Calculations on the (101) twin boundary in monoclinic HfO2 with r2SCAN meta-GGA yield a radius of the largest interstitial hole, to the nearest nucleus of 2.08 Å.

Calculations on a Ga atom (bonded to 3 Br) of gaseous gallium tribromide (GaBr3) (molecule in isolation) with RPBE ΔSCF on r2SCAN+rVV10 geometries (remark: its lab check passed, but lacked some of these elements; its calibration, in a metal, may not carry over) yield a core-level Ga 2p3/2 binding energy (from the vacuum level, calibrated to one measured line) of 1125.43 eV.

With PBEsol ΔSCF on HSE06 geometries, we obtain for the mean line of the regular O atoms inside the orthorhombic HfO2 in a stack of orthorhombic HfO2(100) on amorphous SiO2 (remark: one small model of the interface) a core-level O 1s binding energy (from the valence band maximum of orthorhombic HfO2, calibrated to one measured line) of 528.50 eV.

Calculations on an O atom (bonded to 1 In, 1 Ga and 2 Zn at 1.90 to 2.23 Å) in amorphous oxide with a metal composition of In:Ga:Zn = 3:1:2 (quenched sample no. 7, free of defects) with r2SCAN meta-GGA (remark: such values missed their lab check; a learned potential made the glass) yield a quadrupole coupling C_Q of ¹⁷O of 1.82 MHz and a field-gradient asymmetry η of 0.83.

With PBE0-D3(BJ)//ωB97X-D3(BJ), we obtain for the gas-phase dissociative electron attachment e⁻ + SeEtCl → SeCl + C2H5⁻ (remark: not checked against measurements) a thermochemical threshold energy at 0 K of 2.93 eV.

Calculations on an isolated [100] nanowire with a diameter of 1.17 nm, made of cubic AlIr (Pm$\bar{3}$m) (longitudinal transport at 300 K, one 24-atom Al$_{12}$Ir$_{12}$ unit per period, from projections onto atom-centered spheres) with r2SCAN meta-GGA yield a share of the ballistic conductance (on the undercoordinated atoms) of 74.0 %.

Calculations on an In atom (bonded to 6 O; 3.38 Å from the defect) at interstitial H (charge -1; as H on metal; nearest metals Ga at 1.6 Å, Ga at 2.2 Å, Ga at 3.2 Å, Ga at 3.3 Å and In at 3.4 Å) in amorphous oxide with a metal composition of In:Ga:Zn = 1:4:1 with LAK on r2SCAN geometries (remark: such values missed their lab check, which had only other elements; a learned potential made the glass; usually not the lowest form at this charge; includes a lasting rearrangement of the glass) yield a quadrupole coupling C_Q of ¹¹⁵In of -338 MHz.

With r2SCAN meta-GGA, we obtain for 4H-SiC (P63mc) with N on 2.08% of the Si sites (1.0×10²¹ cm⁻³) (periodic array of neutral dopants, site beside 4 C (hexagonal), at the undoped r2SCAN lattice, site symmetry 3m, no spin-orbit coupling) (remark: not checked against measurements; another form is close in energy, and other methods may prefer it) a theoretical mean energy of the majority-spin N p level in the gap (above the valence band edge) of 1.01 eV, a theoretical bottom of the majority-spin N p level in the gap (above the valence band edge) of 1.00 eV, a theoretical top of the majority-spin N p level in the gap (above the valence band edge) of 1.02 eV, a filling of the majority-spin N p level in the gap of 100 % and a share on N of the majority-spin N p level in the gap of 35 %.

Calculations on Ta at the Ru(0001)/TiN(111) coincidence interface with N-terminated TiN (area per solute 1.01 nm², supercell with 16:13 surface cells, rotation angle 13.9°, in-plane strains in TiN of 0.3% and 0.3%) with DFT (PBEsol) (remark: not checked against measurements; an idealized interface, with no sites tried inside the TiN) yield a segregation energy from a substitutional site in bulk Ru (negative if bound) (most stable site) of -1.96 eV.

Calculations on an isolated pair of neutral Pd and Ba atoms (lowest electronic state found, relative to the separate atoms) with scalar-relativistic CCSD(T) (remark: not checked against measurements) yield an interaction energy (2.2 Å apart) of -2.205 eV.

With r2SCAN+rVV10, we obtain for polar orthorhombic (Pca21) Hf$_{0.5}$Zr$_{0.5}$O$_{2}$ with Ge on 6.25% of the cation sites (-1% biaxial strain relative to the polar phase's (111) plane, lowest-energy orientation for this phase, one Hf$_{15}$Zr$_{15}$Ge$_{2}$O$_{64}$ SQS cell) an effective coordination number of Ge of 5.5, a mean bond length of Ge of 1.911 Å, an effective coordination number of Hf of 6.5, a mean bond length of Hf of 2.114 Å, an effective coordination number of Zr of 6.6 and a mean bond length of Zr of 2.131 Å.

Calculations on the dissociation step *CH$_{3}$C(C)C(CH)O → *CH$_{3}$C(C)CO + *CH on the (0001) facet of Ru with RPBE//rev-vdW-DF2 (remark: not checked against measurements) yield a reaction energy (each species adsorbed separately) of -0.40 eV.

With HISS + transition-state theory with a kT/h prefactor, we obtain for a Si dangling bond (backed by three Si, a centre of the Pb family) near the interface of SiO2 on Si(001) (model 2) (1.2 Å into the Si from interface 2, total charge 0, reaction: Si-H + H′2 → Si-H′ + HH′) (remark: one path at one site in one model; the same calculation in HSE06 missed its lab check) a log10 of the zero-point-corrected reverse rate per second (at 125 °C) of -20.8 and a log10 of the zero-point-corrected reverse rate per second (at 400 °C) of -6.8.

With r2SCAN meta-GGA, we obtain for a H$_{\mathrm{i}}$-v$_{\mathrm{In}}$ pair in InP (charge state -2) a Bader charge of P (one atom 2.1 Å from the defect's centre) of -0.09 e, a Bader charge of P (mean over 3 atoms 2.5 Å from the defect's centre) of -0.69 e, a Bader charge of In (mean over 3 atoms 3.7 Å from the defect's centre) of 0.82 e, a Bader charge of In (mean over 6 atoms 4.1 Å from the defect's centre) of 0.79 e and a Bader charge of In (mean over 3 atoms 4.6 Å from the defect's centre) of 0.80 e.

Calculations on the reaction Ru(acac)2(CO)2(g) + Al(CH3)3(g) → RuAl(s) + 1/2 CH3CHCHC(CH3)O(g) + 3 CH3CCH(g) + 3/2 HCHO(g) + 2 CO(g) + 2 H2O(g) (acac: acetylacetonate) with rev-vdW-DF2 (remark: this method missed its lab check, putting depositions too far uphill) yield an electronic reaction energy of 8.53 eV, a reaction free energy with each gas at 1 bar (200 °C) of 2.92 eV, a reaction free energy with each gas at 1 bar (300 °C) of 1.86 eV and a reaction free energy with each gas at 1 bar (400 °C) of 0.81 eV.

With RPBE on r2SCAN geometries, we obtain for the Li$_{\mathrm{Ti}}$ defect in cubic TiN (Fm$\bar{3}$m) (Δμ$_{i}$ ≤ 0 and vacancy E$_{f}$ ≥ 0 as the only bounds on the rich limits, no limits from other compounds) (remark: not checked against measurements) a solution energy (Ti-rich, Li from bulk Li) of 0.12 eV and a solution energy (N-rich, Li from bulk Li) of -1.64 eV.

With rev-vdW-DF2, we obtain for CH$_{2}$C(O)O(ads) on Co(0001) (remark: this method missed its lab check) a formation energy (against CH4(g), H2O(g) and H2(g)) of 2.35 eV.

With B2GP-PLYP-D3(BJ)//ωB97X-D3(BJ), we obtain for the formation of the SiF$_{2}$⁺/Cl⁻ ion pair in electron collisions with free SiF$_{2}$Cl molecules (remark: not checked against measurements) a thermochemical threshold energy at 0 K of 9.76 eV.

With r2SCAN + spin-orbit coupling, we obtain for hcp Re (P63/mmc) (remark: not checked against measurements; the lattice has imaginary phonons at 295 K in one or more functionals) a ballistic conductance per area (across the (0001) plane) of 1.04 ×10¹⁵ S/m², a ballistic conductance per area (across the (10-10) plane) of 0.917 ×10¹⁵ S/m², a ballistic conductance per area (across the (11-20) plane) of 0.916 ×10¹⁵ S/m², a ballistic conductance per area (across the (10-11) plane) of 0.938 ×10¹⁵ S/m² and a ballistic conductance per area (mean over all planes) of 0.947 ×10¹⁵ S/m².

With ωB97M-V/SMD//B3LYP-D4, we obtain for Si–O bond scission in aqueous SiF$_{3}$-OSi(OH)$_{2}$F, a molecular model of SiO$_{2}$, by H2O with the aid of H$_{3}$PO$_{4}$ (3 extra explicit H2O, [etchant] = 1 M, associative pathway) (remark: this method missed its lab check; the change with temperature is unreliable; rough, as its top isn't a saddle) a Gibbs energy barrier at 80 °C (largest rise from the reactants or any minimum reached first) of 50.8 kJ/mol, a log10 of the Eyring rate per bond in s⁻¹ (80 °C, 1 mol/L of etchant) of 5.4, a Gibbs energy barrier at 160 °C (largest rise from the reactants or any minimum reached first) of 68.5 kJ/mol and a log10 of the Eyring rate per bond in s⁻¹ (160 °C, 1 mol/L of etchant) of 4.7.

With ωB97M-V//ωB97X-D3(BJ), we obtain for gaseous InH(OMe) (name: hydrido(methoxo)indium) a change in the cation's energy on relaxing from the neutral's geometry of -1.06 eV and a change in the anion's energy on relaxing from the neutral's geometry of -0.44 eV.

With r2SCAN+rVV10, we obtain for MeSO3H adsorbed on α-cristobalite SiO2(101) with 2.4 OSiMe3 and 2.4 OH per nm² (molecular adsorption, coverage 0.61 nm⁻²) (remark: not checked against measurements; distant slab atoms move, so it may depend on the cell's size; one of several forms of this termination) an adsorption energy (negative if bound) of -0.81 eV.

With r2SCAN ΔSCF, we obtain for a Te$_{\mathrm{Si}}$-C$_{\mathrm{Si}}$ pair in Si (charge 0, atom: C with 3 Si at 1.87 to 1.88 Å, part of the defect) (remark: such values missed their lab check; one k-point can split like atoms by about 0.3 eV) a core-level C 1s binding-energy shift (relative to C on Si's site at charge 0) of -1.93 eV, an initial-state part of the C 1s shift (relative to C on Si's site at charge 0) of -1.69 eV and a final-state (screening) part of the C 1s shift (relative to C on Si's site at charge 0) of -0.24 eV.

Calculations on Al$_{0.67}$Sc$_{0.33}$N in the wurtzite structure with 4.17% C and 4.17% O anion substitution (no applied stress, one SQS realization with cell contents Al$_{32}$Sc$_{16}$C$_{2}$N$_{44}$O$_{2}$) with r2SCAN+rVV10 (remark: this method missed its lab check) yield an electromechanical coupling kt² of 20.5 %.